## Ca2Nb2O7 (space group C2/m), (110) surface, 10.9 Å film
HSE06 results
surface energy σ: 0.69 J/m^2